First-principles data

With rev-vdW-DF2, we obtain for a layer of atomic N on the Si-terminated C49-TiSi2(021) surface (axes a < c < b, 4.9 N atoms/nm²) (remark: this method missed its lab check on pure metals; the real surface would probably be partly covered by its own adatoms) a mean adsorption energy per adsorbed N atom with respect to gaseous NH₃ minus 3/2 H₂, negative = exothermic of -0.41 eV.

With rev-vdW-DF2, we obtain for an atomic N adlayer on the Al/Rh-terminated RhAl(110) surface (5.3 × 10¹⁴ N atoms/cm²) (remark: this method missed its lab check on pure metals; metastable, as a structure with two adatoms bonded lies lower) a mean adsorption energy per adsorbed N atom with respect to gaseous NH₃ minus 3/2 H₂, negative = exothermic of 1.11 eV.

With rev-vdW-DF2, we obtain for an atomic N adlayer on the Al/Ru-terminated RuAl(110) surface (5.3 × 10¹⁴ N atoms/cm²) (remark: this method missed its lab check on pure metals) a mean adsorption energy per adsorbed N atom with respect to gaseous NH₃ minus 3/2 H₂, negative = exothermic of 0.11 eV.